Computed values

HSE06 gives defect chalcopyrite zinc gallium telluride in I-4 a computed band gap of 1.80 eV. Experiment gives it a band gap of 1.35 eV (defect chalcopyrite, 298 K, structure assignment uncertain).
r2SCAN+rVV10 with HSE06 band edges gives the barium orthotitanate (10-1)/lithium triborate (100) heterointerface a valence offset (film less substrate) of 1.13 eV and a conduction offset (film less substrate) of -1.52 eV.
r2SCAN+rVV10 with HSE06 band edges gives aluminum(110) on Si3Ge(112) [diamond structure (110)] (remark: this method failed a lab check: a barrier's change between two metals on one substrate) an electron barrier of 0.615 eV and a hole barrier of 0.209 eV.
r2SCAN+rVV10 with HSE06 band edges gives the copper gallium sulfide (110)/Lu2WO6(001) heterointerface a valence offset (film less substrate) of 2.71 eV and a conduction offset (film less substrate) of 0.147 eV.
r2SCAN+rVV10 predicts that a Co2MnSn(111)/titanium disilicide (010) (Fddd) junction has a work of separation of 4.81 J/m², a shortest distance across of 2.13 Å and a contact potential of -0.222 eV.
HSE06 with r2SCAN's spin-orbit shift gives a vertical hafnium diselenide/zirconium diselenide heterostructure of monolayers a computed lower sheet's gap of 1.08 eV and a computed upper sheet's gap of 1.13 eV.
r2SCAN+rVV10 gives a vertical WSTe/PtTeS heterostructure of monolayers (remark: unreliable, as it has next to no gap) a binding energy of 19.4 meV/Å², a spacing of 3.51 Å and an interface dipole of -1.12 eV.
r2SCAN+rVV10 with HSE06 band edges predicts that the aluminum antimonide (110)/ZrCoBi(110) heterointerface, lattice match 2 has a valence offset (film less substrate) of 0.0840 eV and a conduction offset (film less substrate) of 0.343 eV.
r2SCAN gives ThGe in Fm-3m a formation energy of -0.92 eV/atom.
r2SCAN+rVV10 predicts that Rh(111) on Ta2O5(100) (B-type pentoxide structure) has a spacing of 2.00 Å.
r2SCAN+rVV10 gives the palladium ditelluride/ML gallium selenide junction a unrelaxed work of separation of 0.233 J/m², a spacing of 3.57 Å, a work function of the contact of 4.79 eV and a change of vacuum level on adding the sheet of -0.164 eV.
r2SCAN+rVV10 gives Pnma SrNbO3(010) on P4mm PbTiO3(100) a shortest distance across of 2.01 Å and an interface dipole of -1.08 eV.